compound  case  method  remark  result
clean (100) surface of TiN  SiH3(NSi2H6) adsorbed on a full inhibitor layer of aniline (bound by aniline → C6H6N* + ½ H2; 4.5 per nm²), less one molecule per cell,, A = 1.78 nm² per cell  transition-state theory on r²SCAN+rVV10  not checked against measurements; with estimated vibrations  Arrhenius activation energy of molecular desorption (250 °C) 1.22 eV; log10 of the prefactor of molecular desorption in s⁻¹ (250 °C) 20.0; log10 of the rate constant of molecular desorption in s⁻¹ (150 °C) 5.4; log10 of the rate constant of molecular desorption in s⁻¹ (250 °C) 8.2; log10 of the rate constant of molecular desorption in s⁻¹ (350 °C) 10.1
bare W(110) surface  reaction [C4H9S]* + MoOCl4 → Cl* + [C4H9S]MoOCl3* at a full inhibitor layer of butanethiol (bound by BuSH → C4H9S* + ½ H2; 6.1 per nm²), 1.48 nm² supercell, gas pressure 10 Pa  transition-state theory on rev-vdW-DF2//r²SCAN+rVV10  not checked against measurements; each molecule is taken to wait as the bound ion; from a constrained structure, not a true saddle; the adsorbed precursor is ionized, so this holds only at about one per cell; the top may be a constrained point on the way into the layer; with estimated vibrations  log10 of the rate constant of the reaction from the adsorbed state in s⁻¹ (400 °C) -12.1
OH-terminated amorphous HfO2 (6.7 OH nm⁻²)  tris(cyclopentadienyl)lanthanum adsorbed, A = 1.19 nm² per cell  transition-state theory on HSE06-D3(BJ)//r²SCAN+rVV10  not checked against measurements; one patch of a glass that a learned potential made  Arrhenius activation energy of molecular desorption (250 °C) 1.74 eV; log10 of the rate constant of molecular desorption in s⁻¹ (150 °C) -2.1; log10 of the rate constant of molecular desorption in s⁻¹ (250 °C) 1.9; log10 of the rate constant of molecular desorption in s⁻¹ (350 °C) 4.6; log10 of the rate constant of molecular desorption in s⁻¹ (450 °C) 6.5
bare Ru(0001)  reaction NiCp2 → C10H9Ni* + H* (by C-H scission; NiCp2 = bis(cyclopentadienyl)nickel) at a full inhibitor layer of (dimethylamino)trimethylsilane (bound by SiMe3(NMe2) → SiC5H14N* + ½ H2; 1.9 per nm²), 1.57 nm² cell  r²SCAN+rVV10  the inhibitors move aside, over an unknown barrier  reacting C-H distance at the transition state 1.59 Å; reacting H-Ru distance at the transition state 1.63 Å; reacting C-Ru distance at the transition state 2.07 Å
OH-terminated amorphous SiO2 (4.1 OH nm⁻²)  reaction [C8H17O3P]H* + HfCp(NMe2)3 → [C8H17O3P]Hf(C5H5)(NMe2)2* + HNMe2 (HfCp(NMe2)3 = (cyclopentadienyl)tris(dimethylamido)hafnium) at a full inhibitor layer of octylphosphonic acid (bound by OctPO3H2 + OH* → PC8H18O3* + H2O; 4.1 per nm²), 1.45 nm² supercell, gas pressure 10 Pa  transition-state theory on HSE06-D3(BJ)//r²SCAN+rVV10  not checked against measurements; from a constrained structure, not a true saddle; one patch of a glass that a learned potential made; the final products' energy is unknown; the slab has a lower form; with estimated vibrations  log10 of the net rate per site in s⁻¹, ignoring competing reactions (150 °C) -58.1; log10 of the net rate per site in s⁻¹, ignoring competing reactions (250 °C) -48.0; log10 of the net rate per site in s⁻¹, ignoring competing reactions (350 °C) -41.1
bare Cu(111) surface  reaction Ru(dmpd)2 → C14H21Ru* + H* (by C-H scission; Ru(dmpd)2 = bis(2,4-dimethylpentadienyl)ruthenium) at a full inhibitor layer of aniline (bound by aniline → C6H6N* + ½ H2; 5.4 per nm²), less one molecule per cell,, 1.48 nm² supercell, gas pressure 10 Pa  transition-state theory on r²SCAN+rVV10  not checked against measurements; a product has no bond to the surface, and might desorb; with estimated vibrations  log10 of the net rate per site in s⁻¹, ignoring competing reactions (150 °C) -32.6; log10 of the net rate per site in s⁻¹, ignoring competing reactions (250 °C) -26.6; log10 of the net rate per site in s⁻¹, ignoring competing reactions (350 °C) -22.4